First-principles data

Cu2HfF8 in I422 by r2SCAN+U => magnetic moment per atom 0.0 μ_B/atom
ordered Hg0.25Zn0.75Se in I-42m by r2SCAN+rVV10 => shear modulus 24 GPa, Young's modulus of elasticity 65 GPa
YAuRu2O6 in Cmcm by r2SCAN meta-GGA => enthalpy of formation -1.6 eV per atom
Mg2CoO4 in Cmmm by r2SCAN+U => compression modulus 137 GPa